First-principles data

crystal	theory	remark	n-type SBH [eV]	p-type SBH [eV]	measured
film of cubic TbHg (110) on hexagonal AlN (11-20)	r²SCAN+rVV10 with HSE06 band edges	this method failed a lab check: a barrier's change between two metals on one substrate; 4f levels left out	2.65	3.00	-
film of tetragonal IrO2 (110) on cubic BaZrO3 (100)	r²SCAN+rVV10 with HSE06 band edges	this method failed a lab check: a barrier's change between two metals on one substrate	2.68	2.00	-
Fm-3m Al(110) on F-43m ZnS(110)	r²SCAN+rVV10 with HSE06 band edges	this method failed a lab check: a barrier's change between two metals on one substrate	1.20	2.21	Al on ZnS: Schottky barrier for electrons 0.8 eV (300 K)
ScAs/Ge (111) Schottky contact	r²SCAN with HSE06 band edges	this method failed a lab check: a barrier's change between two nitrides or other such compounds on Si or Ge	0.0846	0.568	-